Simulation summary

| Formula | System | Method | Remark | Total electron-impact ionization cross section at 100 eV [Å²] | Total electron-impact ionization cross section at 200 eV [Å²] | Total electron-impact ionization cross section at 500 eV [Å²] | Total electron-impact ionization cross section at 1000 eV [Å²] |
|---|---|---|---|---|---|---|---|
| gaseous ReO2H | name: hydridodioxorhenium | binary-encounter-Bethe (BEB) theory on Hartree-Fock orbitals with an ωB97M-V threshold | not checked against measurements; its ionization threshold is unsure; Hartree-Fock's electronic state may differ from DFT's; a ground state's spin is unsure | 6.92 | 5.93 | 3.71 | 2.31 |
| gaseous HI | name: hydrogen iodide | binary-encounter-Bethe (BEB) theory on Hartree-Fock orbitals with an ωB97M-V threshold | not checked against measurements | 5.28 | 3.79 | 2.06 | 1.21 |
| gaseous SiMe3(OH) | name: hydroxytrimethylsilane | binary-encounter-Bethe (BEB) theory on Hartree-Fock orbitals with an ωB97M-V threshold | not checked against measurements | 13.0 | 10.4 | 6.09 | 3.69 |
| gaseous InHFCl | name: chlorofluorohydridoindium | binary-encounter-Bethe (BEB) theory on Hartree-Fock orbitals with an ωB97M-V threshold | not checked against measurements | 7.82 | 6.64 | 4.18 | 2.62 |
| gaseous MoO2Cl2(NHMe2) | name: dichloro(dimethylamine)dioxomolybdenum | binary-encounter-Bethe (BEB) theory on Hartree-Fock orbitals with an ωB97M-V threshold | not checked against measurements; Hartree-Fock's electronic state may differ from DFT's | 19.1 | 15.6 | 9.41 | 5.76 |
| gaseous ReO3Me | name: methyltrioxorhenium | binary-encounter-Bethe (BEB) theory on Hartree-Fock orbitals with an ωB97M-V threshold | not checked against measurements; Hartree-Fock's electronic state may differ from DFT's | 9.93 | 8.57 | 5.37 | 3.35 |
| gaseous Ga(OSiH3) | name: (siloxo)gallium | binary-encounter-Bethe (BEB) theory on Hartree-Fock orbitals with an ωB97M-V threshold | not checked against measurements | 8.06 | 6.52 | 4.00 | 2.51 |
| gaseous GeMe(OH)3 | name: trihydroxy(methyl)germane | binary-encounter-Bethe (BEB) theory on Hartree-Fock orbitals with an ωB97M-V threshold | not checked against measurements | 10.5 | 8.80 | 5.38 | 3.32 |
| gaseous CrO2 | name: chromium dioxide | binary-encounter-Bethe (BEB) theory on Hartree-Fock orbitals with an ωB97M-V threshold | not checked against measurements; its ionization threshold is unsure; Hartree-Fock's electronic state may differ from DFT's | 5.40 | 4.89 | 3.22 | 2.05 |
| gaseous SiH3(CH2tBu) | name: (neopentyl)silane | binary-encounter-Bethe (BEB) theory on Hartree-Fock orbitals with an ωB97M-V threshold | not checked against measurements | 16.7 | 13.0 | 7.53 | 4.53 |
| gaseous ReOF3 | name: trifluorooxorhenium | binary-encounter-Bethe (BEB) theory on Hartree-Fock orbitals with an ωB97M-V threshold | not checked against measurements; Hartree-Fock's electronic state may differ from DFT's | 7.56 | 7.03 | 4.68 | 2.99 |
| gaseous AlCl2(NCO) | name: dichloro(isocyanato)aluminium | binary-encounter-Bethe (BEB) theory on Hartree-Fock orbitals with an ωB97M-V threshold | not checked against measurements | 11.8 | 9.46 | 5.60 | 3.41 |